HSE06 gives N_O-N_O in cubic Y2O3 (Ia-3, #206) (charge +3, spin 1/2, about C1 symmetry, nucleus: Y with 5 O at 2.13 to 2.29 Å and 1 N at 2.58 Å, 2.58 Å from the atom with the most spin) (remark: the isotropic part lacks core polarization) a ⁸⁹Y principal hyperfine coupling constant (smallest in magnitude) of -7.72 MHz, a ⁸⁹Y HFC principal value (middle in magnitude) of -7.78 MHz and a ⁸⁹Y hyperfine A-tensor eigenvalue of largest magnitude of -12.4 MHz.